{"compound": "HF* to F* + H* step over Si-terminated tetragonal MoSi2(112) pre-covered by F at 9.7 per nm²", "system": "1.24 nm² cell", "method": "rev-vdW-DF2", "remark": "the surface itself rearranges; may include a further rebuilding of the surface", "F-H separation at the saddle point for the dissociating bond [Å]": 1.20, "absolute value of the transition-state imaginary frequency, frozen slab [cm-1]": 1053, "Q_ads^TS (Bader, net) [e]": -0.42, "zero-point vibrational energy correction to the forward reaction barrier [eV]": -0.16}